| crystal | case | functional | remark | molecular adsorption energy (negative if bound) [eV] |
|---|---|---|---|---|
| bare TiN(100) | GaCl3 adsorbed on a full inhibitor layer of butanethiol (bound by BuSH → C4H9S* + ½ H2; 5.6 per nm²), 1.78 nm² cell | rev-vdW-DF2//r²SCAN+rVV10 | not checked against measurements; the reference layer relaxed to a lower form | -0.33 |
| bare Ru(0001) | tris(acetylacetonato)iridium adsorbed on a full inhibitor layer of (dimethylamino)trimethylsilane (bound by SiMe3(NMe2) → SiC5H14N* + ½ H2; 1.9 per nm²), 1.57 nm² cell | rev-vdW-DF2//r²SCAN+rVV10 | not checked against measurements | -0.64 |
| Ge(100)-(2×1), with one H on each dimer atom | MoF6 adsorbed, 1.28 nm² cell | optB88-vdW//r²SCAN+rVV10 | not checked against measurements; an electron probably moves on adsorption | -0.83 |
| bare C54-TiSi2(001) | tetrakis(dimethylamido)hafnium adsorbed on a full inhibitor layer of ethanol (bound by EtOH → C2H5O* + H*; 5.1 per nm²), 1.57 nm² cell | r²SCAN+rVV10 | not checked against measurements; the slab has a lower form | -0.62 |
| amorphous WO3 with 4.1 OH per nm² (a model of tungsten's native oxide), carrying the product of O-H* + Ru(tmm)(CO)3 → O-Ru(CO)3(tmm·H)* | H2 adsorbed, 1.46 nm² periodic slab model | optB88-vdW//r²SCAN+rVV10 | not checked against measurements; one patch of a glass that a learned potential made | -0.10 |
| amorphous TiO2 with 4.1 OH/nm² | TiCl4 adsorbed on a full inhibitor layer of (dimethylamino)trimethylsilane (bound by SiMe3(NMe2) + H* → SiC3H9* + C2H7N; 3.4 per nm²), 1.46 nm² periodic slab model | rev-vdW-DF2//r²SCAN+rVV10 | not checked against measurements; one patch of a glass that a learned potential made | -0.69 |
| amorphous SiO2 with 4.1 OH/nm² | tris(methylcyclopentadienyl)yttrium adsorbed on a full inhibitor layer of (dimethylamino)trimethylsilane (bound by SiMe3(NMe2) + H* → SiC3H9* + C2H7N; 2.8 per nm²), less one molecule per cell,, 1.45 nm² periodic slab model | rev-vdW-DF2//r²SCAN+rVV10 | not checked against measurements; one patch of a glass that a learned potential made; the slab has a lower form | -0.86 |
| amorphous HfO2 with 6.7 OH/nm² | tetrakis(dimethylamido)hafnium adsorbed on a full inhibitor layer of imidazole (bound by imidazole + OH* → C3H3N2* + H2O; 3.3 per nm²), 1.19 nm² periodic slab model | ωB97M-V//r²SCAN+rVV10 | not checked against measurements; one patch of a glass that a learned potential made | -1.59 |
| clean Cu(111) surface | triethylaluminium adsorbed on a full inhibitor layer of butanethiol (bound by BuSH → C4H9S* + ½ H2; 6.1 per nm²), less one molecule per cell,, 1.48 nm² periodic slab model | r²SCAN+rVV10 | not checked against measurements | -0.70 |
| wz-CoO(0001) with 5.7 bridging OH nm⁻², as a model of the native oxide on cobalt | H2 adsorbed on a full inhibitor layer of ethanol (bound by EtOH + OH* → C2H5O* + H2O; 5.7 per nm²), 1.40 nm² periodic slab model | rev-vdW-DF2//r²SCAN+rVV10 | r2SCAN+rVV10 missed its lab check on layers' densities and losses; includes a rearrangement of the surface; the reference surface relaxed to a lower form; this method nearly closes the oxide's gap | -0.10 |
| clean W(110) surface | tris(tert-butoxy)(hydroxy)silane adsorbed on a full inhibitor layer of aniline (bound by aniline → C6H6N* + ½ H2; 2.7 per nm²), less one molecule per cell,, 1.48 nm² periodic slab model | optB88-vdW//r²SCAN+rVV10 | not checked against measurements | -1.70 |
| disordered RuO2 layer on Ru(0001), with 3.8 OH per nm² (a model of ruthenium's native oxide) | tetrakis(dimethylamido)hafnium adsorbed on a full inhibitor layer of acetylacetone (enol) (bound by Hacac + OH* → C5H7O2* + H2O; 2.5 per nm²), 1.57 nm² cell | rev-vdW-DF2//r²SCAN+rVV10 | not checked against measurements; its electronic state is in doubt; one patch of a glass that a learned potential made | -1.14 |